rev-vdW-DF2 predicts that SiHCl2 adsorbed on (100)-oriented, Co/Si-terminated CoSi after prior adsorption of 3.4 CO per nm² (1.17 nm² of surface per periodic cell) has a minimum bond length from adsorbed-species silicon to surface cobalt of 2.25 angstrom, a nearest-neighbor distance from adsorbate Si to surface Si of 2.65 angstrom, a minimum bond length from adsorbed-species hydrogen to surface cobalt of 1.58 angstrom, a minimum bond length from adsorbed-species chlorine to surface cobalt of 2.43 angstrom, a longest Cl-Si bond length in the adsorbate of 2.23 angstrom and a silicon–hydrogen bond length in the adsorbate of 1.78 angstrom.